{"compound": "low-density a-InGaZnO₄ (ρ = 5.53 g/cm³)", "system": "O atom (neighbours Zn at 1.95 Å (which has 4 O), Zn at 1.95 Å (5 O), In at 2.04 Å (5 O); 2.46 Å from the defect) at interstitial H (charge -1; as H on metal; nearest metals In at 1.7 Å, Zn at 2.7 Å, In at 2.7 Å, Zn at 3.9 Å and Ga at 3.9 Å)", "method": "r2SCAN", "remark": "such values missed their lab check; a learned potential made the glass; usually not the lowest form at this charge; includes a lasting rearrangement of the glass", "C_Q (e²qQ/h) of ¹⁷O [MHz]": 4.68, "asymmetry ηQ of the quadrupole coupling tensor": 0.67}